Crystal	Symmetry	Case	Theory	Result
ZnGeSb₂	P2₁/m	-	r2SCAN+rVV10	density ρ 5.61 g/cm3; decomposition energy (negative if stable) 53 meV per atom; cohesive energy of the solid 2.82 eV/atom; D(EF) 0.02 per eV per atom
Cu5ScO4	P-3m1	-	DFT (r2SCAN)	density ρ 5.50 g/cm3; decomposition energy (negative if stable) 76 meV per atom; cohesive energy of the solid 4.76 eV/atom
ordered GeSe₀.₅S₀.₅	R3m	-	rev-vdW-DF2	density ρ 4.88 g/cm3; decomposition energy (negative if stable) 22 meV per atom
LaW₂N₃	P4/mmm	-	DFT (r2SCAN)	density ρ 11.39 g/cm3; decomposition energy (negative if stable) 15 meV per atom; cohesive energy of the solid 6.71 eV/atom; D(EF) 0.23 per eV per atom
Ca₅VP₄	Cm	-	DFT (r2SCAN)	density ρ 2.50 g/cm3; decomposition energy (negative if stable) 71 meV per atom; cohesive energy of the solid 4.06 eV/atom; D(EF) 0.04 per eV per atom
Zn₄FeScO₇	P6₃/mmc	-	r2SCAN+U	density ρ 5.20 g/cm3; decomposition energy (negative if stable) 18 meV per atom
Mn4Pt2Zn2C	P4/mmm	-	DFT (r2SCAN)	density ρ 10.10 g/cm3; decomposition energy (negative if stable) 109 meV per atom; cohesive energy of the solid 4.19 eV/atom; D(EF) 0.33 per eV per atom
Ba₄CeIr₂O₁₂	R3̄m	-	DFT (r2SCAN)	density ρ 7.47 g/cm3; decomposition energy (negative if stable) -7 meV per atom; cohesive energy of the solid 5.52 eV/atom
AlTi₃N₅	P3m1	-	DFT (r2SCAN)	density ρ 4.13 g/cm3; decomposition energy (negative if stable) 73 meV per atom
Sr₃O₂(SO₄)	Cmc2₁	-	DFT (r2SCAN)	density ρ 3.82 g/cm3; decomposition energy (negative if stable) 110 meV per atom; cohesive energy of the solid 5.07 eV/atom
Y₇Ge	Fm3̄m	-	DFT (r2SCAN)	density ρ 4.82 g/cm3; decomposition energy (negative if stable) 277 meV per atom; cohesive energy of the solid 4.12 eV/atom; D(EF) 0.83 per eV per atom
W₃O₈	P2/c	-	r2SCAN+U	density ρ 8.41 g/cm3
SiTe3	P-1	no spin	r2SCAN+rVV10	density ρ 4.92 g/cm3; cohesive energy of the solid 3.08 eV/atom
FeAsO₃	R3̄	-	r2SCAN+U+rVV10	density ρ 4.44 g/cm3; decomposition energy (negative if stable) 38 meV per atom
SnWSe5	P3	-	r2SCAN+rVV10	density ρ 6.86 g/cm3; decomposition energy (negative if stable) 92 meV per atom; cohesive energy of the solid 3.99 eV/atom
BiAl₃Te₆	P6₃/mcm	-	r2SCAN+rVV10	density ρ 5.72 g/cm3; decomposition energy (negative if stable) 162 meV per atom; cohesive energy of the solid 3.18 eV/atom; D(EF) 0.02 per eV per atom